First-principles data

| Crystal | System | Functional | Remark | Al 2p3/2 XPS peak position on a binding-energy scale zeroed at the adsorbate-free surface's vacuum level and calibrated with one measured line [eV] |
|---|---|---|---|---|
| amorphous Al$_{2}$O$_{3}$ with 7.2 OH groups/nm² | surface Al atom (bonded to 5 O, and to O of the adsorbate; 1.9 Å below the adsorbate-free surface's top heavy atom) beside intact adsorbed acetone, coverage 0.90 per nm² | HSE06 ΔSCF on r²SCAN+rVV10 geometries | one small patch, and a learned potential made the glass; the surface is metastable, as it has a lower form; its calibration, in a metal, may not carry over | 79.87 |